Calculated properties

* Mg3GeBr3 (Pm-3m, No. 221): DFT (PBEsol) (remark: the magnetic order is undecided) maximum atomic magnetic moment μ_max 0.18 Bohr magnetons, μ0M 0.00 T, abs((N_↑ − N_↓)/(N_↑ + N_↓)) at EF 0.00 %, energy by which FM order is favored over the best competing order 0.0 meV per magnetic atom
* WO3 (P63, No. 173), (10-10) surface plane: r2SCAN+U (remark: may be polar) surface energy per unit area 1.9 J/m2
* orthorhombic GdAlO3, temperature: 300: Boltzmann equation in r2SCAN mean fractional phonon linewidth at room temperature from r²SCAN Boltzmann transport calculations 1.77 %, proportion of κL due to wave-like phonon tunnelling at room temperature (Boltzmann equation, r2SCAN) 6.39 %
* LiAlB4 (P6/mmm, No. 191): r2SCAN meta-GGA heat of formation -0.2 eV/atom
* TlVW2Se6 (P-62m, No. 189), temperature: 300: Boltzmann equation in PET-MAD, on a structure that the potential relaxed and DFT didn't MLIP-BTE ⟨κ_lat⟩ at room temperature 5.05 W/(m·K), lattice thermal conductivity (LTC) along the highest-LTC direction, MLFF-based BTE, 300 K 7.26 W/(m·K), lattice contribution to the thermal conductivity at room temperature, minimized over direction (Boltzmann equation, ML interatomic potential) 0.63 W/(m·K), κL anisotropy (max/min) at room temperature from the phonon BTE with an ML potential 11.54, mean lattice contribution to the thermal conductivity at room temperature with all elements monoisotopic (Boltzmann equation, machine-learnt potential) 5.29 W/(m·K), mean relative phonon linewidth at room temperature (BTE, machine-learning potential) 0.80 %
* VO2F (Cmc21, No. 36): r2SCAN+U net magnetization 0.0 μB/atom
* LaAlWO6 (P312, No. 149): HSE06 hybrid DFT heat of formation -2.9 eV/atom
* MgSiP2 (Pna21, No. 33): HSEsol heat of formation -0.5 eV/atom
* Ag3BiO3 (R3c): HSE06 hybrid DFT calculated minimum direct band gap 2.78 eV
* SrZn2Al2Ge2 (P-3m1, No. 164): r2SCAN meta-GGA density 4.58 g/cc, atomisation energy per atom 3.13 eV/atom, density of states at the Fermi level 0.108 per eV per atom
* Ti3ON (R-3, No. 148), compare: mixture: DFT (PBEsol) volume V from the PBE functional revised for solids (PBEsol) 10.90 Å³/atom, E_form at the PBEsol level -1.935 eV/atom
* Mg3VO4 (I4/mmm), temperature: 300: r2SCAN+U (remark: without scattering by spins) phonon thermal conductivity κph in the direction where it is highest, from the Boltzmann equation with r2SCAN+U at room temperature 41.66 W/(m·K), directionally averaged isotopically pure lattice thermal conductivity κ_lat at room temperature from the Boltzmann transport equation with r²SCAN+U 42.24 W/(m·K), BTE-calculated LTC along the a axis at room temperature using r2SCAN+U 41.66 W/(m·K), b-axis lattice thermal conductivity κl at room temperature from Boltzmann transport theory at the r²SCAN+U level 41.66 W/(m·K), phonon thermal conductivity in the c direction at room temperature from the BTE with r2SCAN+U force constants 37.69 W/(m·K)